| Crystal | Symmetry | System | Functional | Remark | Result |
|---|---|---|---|---|---|
| second transition state in the aqueous cleavage of the Si-P bond of SiH2(OH)-PH2 (a cluster model of phosphorus-doped silicon) by water | - | 3 further explicit waters, in pure water, associative path; at this point: Si-P breaks and 3 H transfers | ωB97M-V/SMD//B3LYP-D4 | - | Si-P Wiberg bond order (bond to the leaving group) 0.56; intrinsic atomic orbital charge on the central Si 1.19 e; intrinsic atomic orbital charge on the leaving P -0.34 e |
| CoAl | #221 | sulfur trapped by the cobalt vacancy | RPBE on rescaled r²SCAN geometries | not checked against measurements; run without spin, though r2SCAN would give the crystal moments; the small cell strains the interstitial, raising its energy | log10 of the vacancies per host atom needed to trap half of the S (100 °C) -41.3; log10 of the vacancies per host atom needed to trap half of the S (400 °C) -23.1; log10 of the vacancies per host atom needed to trap half of the S (800 °C) -14.6 |
| the reaction MoBr4(g) + 2 Al(CH3)3(g) → Mo(s) + 2 Al(CH3)Br2(g) + 2 C2H6(g) | - | - | ωB97M(2) with measured sublimation enthalpies | the same calculation in ωB97M-V missed its lab check | reaction enthalpy at 298 K -5.37 eV |
| hexagonal AlN (layered, basal planes fixed flat) with site occupancies of 4.17% Ti (cation) and 4.17% C (anion) | - | σ = 0, single SQS configuration, Al46Ti2C2N46 | DFT (PBEsol) | not checked against measurements | energy relative to the wurtzite phase 160.7 meV per formula unit |
| amorphous SiO2 with a methylated surface, used as a model of SiOCH, having 2.8 Si-CH3 and 1.4 OH per square nanometer | - | tricarbonyl(trimethylenemethane)ruthenium adsorbed on a full inhibitor layer of acetic acid (bound by AcOH + OH* → C2H3O2* + H2O; 0.7 per nm²), surface cell area 1.45 nm² | transition-state theory on optB88-vdW//r²SCAN+rVV10 | not checked against measurements; one patch of a glass that a learned potential made; the slab may have a lower form; with estimated vibrations | log10 of the rate constant of molecular desorption in s⁻¹ (150 °C) 10.8; log10 of the rate constant of molecular desorption in s⁻¹ (250 °C) 12.1; log10 of the rate constant of molecular desorption in s⁻¹ (350 °C) 13.0 |
| amorphous form of InGaZnO4 | - | Ga atom (bonded to 4 O; 3.72 Å from the defect) at an O vacancy holding one H (charge +1; as H on metal; the missing O was bonded to 2 Ga and 2 Zn; nearest metals Zn at 1.7 Å, Ga at 1.7 Å, Ga at 2.3 Å, Zn at 2.6 Å and Zn at 3.6 Å) | DFT (r2SCAN) | not checked against measurements; a learned potential made the glass; without the cell's charged background, about 0.2 eV higher per unit of positive charge; with the core hole its sign may differ | initial-state Ga 1s binding-energy shift (relative to its element's mean in the defect-free film) 0.44 eV; initial-state Ga 1s binding-energy shift (relative to the same atom without the defect) 0.16 eV |
| gaseous Mo(EtCp)(CO)(NO) | - | name: carbonyl(ethylcyclopentadienyl)(nitrosyl)molybdenum | r²SCAN-D4//ωB97X-D3(BJ) | not checked against measurements | vertical electron affinity 1.20 eV; adiabatic electron affinity 1.50 eV; anion vertical detachment energy 2.01 eV |
| SiMe3Cl adsorbed on bare monoclinic HfO2(001) | - | adsorbed without dissociation, 0.95/nm² | RPA+rSE@PBEsol//r²SCAN+rVV10 | not checked against measurements; the surface is metastable, as it has a lower form; at best metastable, as a reacted form is lower in r2SCAN+rVV10; a bond of the surface opens | adsorption energy (negative if bound) -1.34 eV |
| Cu | #225 | interstitial hydrogen atom paired with a substitutional sulfur atom on the copper site, pair at 2.49 Å in a cell of 108 lattice sites, no bridging host atoms, 5 Cu in the first shell of H | DFT (r2SCAN) | - | displacement of S off the lattice site 0.48 Å |
| the gas-phase reaction Zr(NHEt)(NMe2)3 → Zr(NH2)(NMe2)3 + C2H4 | - | - | r²SCAN-D4//PBE0-D3(BJ) | not checked against measurements | reaction enthalpy at 298 K 71.9 kJ/mol |
| α-Al2O3(0001), hydroxylated, 15.3 bridging OH groups/nm² | - | reaction O-H* + O-AlMeCl* → (O)2AlCl* + CH4 (later ligand exchange; following O-H* + AlMe2Cl → O-AlMeCl* + CH4; the grafted Al is bonded to one O and two OH of the surface), 1.37 nm² supercell | r²SCAN+rVV10 | - | Bader charge of the reacting O atom at the transition state -1.59 e; Bader charge of the reacting H atom at the transition state 0.47 e; Bader charge of the reacting Al atom at the transition state 2.55 e; Bader charge of the reacting C atom at the transition state -0.61 e |
| hydroxylated m-ZrO2(001) with 7.5 bridging OH groups per nm² | - | reaction O-H* + ZrCp(NMe2)3 → O-Zr(C5H5)(NMe2)2* + HNMe2 (first ligand exchange), 1.07 nm² supercell | HSE06-D3(BJ)//r²SCAN+rVV10 | r2SCAN+rVV10 missed its lab check on barriers; includes a rearrangement after desorption | overall barrier (largest rise from any state to a later one, desorption included) 0.14 eV |
| ZrO2:Gd (18.8 cat%) in the monoclinic P21/c phase with compensating V_O on 4.69% of sites | - | σ = 0, single SQS configuration, Zr26Gd6O61 | DFT (PBEsol) | - | mean static permittivity (at fixed strain) 19.9; lowest principal static permittivity (at fixed strain) 17.6; middle principal static permittivity (at fixed strain) 20.5; highest principal static permittivity (at fixed strain) 21.8 |
| Hf(NMe2)4 adsorbed on Ge(100)-(2×1), with one Cl on each dimer atom | - | coverage 0.78 per nm², reacted: HfC8H24N4Cl (with Cl from the surface, on Ge) | HSE06-D3//r²SCAN+rVV10 | not checked against measurements; other products may be lower | reactive adsorption energy from the gas (negative if exothermic) -1.29 eV |
| pristine W(110) | - | reaction Hf(NEtMe)4 → Hf(NEtMe)3* + NEtMe* (Hf(NEtMe)4 = tetrakis(ethylmethylamido)hafnium) at a full inhibitor layer of bis(dimethylamino)dimethylsilane (bound by SiMe2(NMe2)2 → SiC4H12N* + C2H6N*; 1.3 per nm²), A = 1.48 nm², P = 10 Pa | transition-state theory on rev-vdW-DF2//r²SCAN+rVV10 | not checked against measurements; an unconfirmed saddle; the inhibitors move aside, over an unknown barrier; the product can fall back, so it assumes a further step that takes 1 s; the top may be a constrained point on the way into the layer; with estimated vibrations | log10 of the net rate per site in s⁻¹, ignoring competing reactions (150 °C) -37.8; log10 of the net rate per site in s⁻¹, ignoring competing reactions (250 °C) -34.5; log10 of the net rate per site in s⁻¹, ignoring competing reactions (350 °C) -32.2 |
| a Si dangling bond (backed by three N) near the interface of Si3N4 on the polar faces of Al0.25Ga0.75N | - | 1.0 Å into the amorphous Si3N4 from interface 2, the N face, (000-1), of Al0.25Ga0.75N against Si3N4, total charge 0, reaction: Si• + H2 → Si-H + H | r²SCAN+rVV10 | one path at one site in one model; not checked against measurements | energy of the initial state relative to the neutral dangling bond alone and H2 in the gas 0.00 eV; energy of the transition state relative to the neutral dangling bond alone and H2 in the gas 0.58 eV; reaction energy from separated reactants to separated products 0.68 eV |
| gas-phase silylation Si(CH3)3(N(CH3)2) + SiH4 → CH3Si(CH3)2SiH3 + HN(CH3)2 | - | - | PBE0-D3(BJ)//ωB97X-D3(BJ) | not checked against measurements | reaction enthalpy at 298 K 49.7 kJ/mol |
| interstitial O2 in a-InGaZnO with In:Ga:Zn = 5:1:3 | - | at a site beside a void where it rests at charge 0 as a triplet O2 molecule, with O bonded to Zn at 2.47 Å, In at 2.64 Å, and O bonded to Zn at 2.40 Å | hybrid DFT (HSE06) | a learned potential made the glass; not checked against measurements, and a related check on crystals missed; one site in one model | transition level below conduction band (0/-2) 0.68 eV |
| a Ge vacancy near the interface of pseudomorphic Si0.75Ge0.25 on Si(001) | - | 2.1 Å into the Si0.75Ge0.25 from interface 1, at a site bonded to 4 Si, Fermi level at the VBM of Si0.75Ge0.25, against Ge | hybrid DFT (HSE06) | one site in one model; a nearby site is lower; a lower state of another sort isn't counted; not checked against measurements | formation energy (charge +2) 4.42 eV; formation energy (charge +1) 4.23 eV; formation energy (charge 0) 4.08 eV; formation energy (charge -1) 4.57 eV |
| hydroxylated anatase TiO2(001) with 4.7 terminal OH/nm² | - | etch step *Ti + *OH + HBr(g) → *Ti-Br + H2O(g) (HBr turning OH into H2O), 1.28 nm² supercell | r²SCAN+rVV10 | not checked against measurements; a barrierless path may exist; a higher saddle may lie on the way; the saddle covers only a later part of the step | activation barrier (from the start of the path) 0.30 eV; transition-state energy (relative to the separated reactants) -0.32 eV |
| conversion of adsorbed MoO(NH)(OH) to adsorbed MoO(H2O)N on Mo/N-terminated β-Mo2N(001) | - | - | r²SCAN+rVV10//rev-vdW-DF2 | the same calculation in rev-vdW-DF2 missed its lab check | activation barrier from the adsorbed reactant 1.65 eV |
| aqueous oxidation of the Si-Si bond of SiH3-SiH3 (a cluster model of silicon) by H2O2 with F⁻ | - | 3 extra waters included explicitly, relative to the preassociated etchant at 1 M, multistep oxidation path | r²SCAN-D4/SMD//B3LYP-D4 | this method missed its lab check | Gibbs energy of the reactant complex relative to the separated reactants (25 °C) 24.5 kJ/mol; Gibbs energy of the first transition state relative to the separated reactants (Si-O forms and 2 H transfers, 25 °C) 61.5 kJ/mol; Gibbs energy of the intermediate relative to the separated reactants (adduct, 25 °C) 61.3 kJ/mol; Gibbs energy of the second transition state relative to the separated reactants (Si-O forms, Si-Si breaks, O-O breaks and H transfer, 25 °C) 61.1 kJ/mol; Gibbs energy of the product complex relative to the separated reactants (25 °C) -471.5 kJ/mol |
| bixbyite In2O3 | Ia-3 | interstitial O, charge -2 | DFT (r2SCAN) | such values missed their lab check, which had only other elements | initial-state In 3d binding-energy shift from the perfect crystal (mean over 3 atoms 2.1 Å from the defect's centre) -0.99 eV; initial-state In 3d binding-energy shift from the perfect crystal (one atom 2.2 Å from the defect's centre) -0.66 eV; initial-state In 3d binding-energy shift from the perfect crystal (one atom 3.9 Å from the defect's centre) -0.69 eV |
| gas-phase reaction MoF6 + NH3 → MoF5(NH2) + HF | - | - | ωB97M-V//PBE0-D3(BJ) | not checked against measurements; the barrier from the reactants' complex may be much higher | activation enthalpy at 298 K (one step, from separated reactants) 69.4 kJ/mol; Gibbs energy of activation at 298 K and 1 bar (one step, from separated reactants) 112 kJ/mol; Gibbs energy of activation at 500 K and 1 bar (one step, from separated reactants) 141 kJ/mol; Gibbs energy of activation at 700 K and 1 bar (one step, from separated reactants) 170 kJ/mol |